Simulation summary

| formula | case | method | shortest chlorine–tungsten distance, from the molecule to the surface [Å] | shortest hafnium–tungsten distance, from the molecule to the surface [Å] | Hf height of the precursor above the pristine layer's top heavy atom [Å] | net Bader charge on the adsorbed molecule [e] |
|---|---|---|---|---|---|---|
| bare (110) face of tungsten | HfCl4 adsorbed on a full inhibitor layer of benzotriazole (bound by benzotriazole → C6H5N3*; 2.0 per nm²), less one molecule per cell,, 1.48 nm² cell | r²SCAN+rVV10 | 2.52 | 2.73 | 0.1 | -0.78 |